{"formula": "MoPd8", "sg": "I4/mmm", "case": "(001) in-plane biaxial strain of +1.5%, no out-of-plane cell relaxation", "xc": "GFN1-xTB (tight binding)", "elastic strain energy [meV per atom]": 6.698, "direction-averaged in-plane stress σip (positive for tension) [GPa]": 4.195}
{"formula": "ordered TiIn0.5Al0.5", "sg": "P4/mmm", "case": "biaxially strained by -1.6% in the (100) plane", "xc": "HSE06", "density of electronic states g(E) within roughly 0.2 eV on either side of the Fermi level [states/eV per atom]": 0.541, "avg. Fermi velocity vF [10⁵ m/s]": 4.247, "elastic strain energy [meV per atom]": 6.511, "direction-averaged in-plane stress σip (positive for tension) [GPa]": -3.977}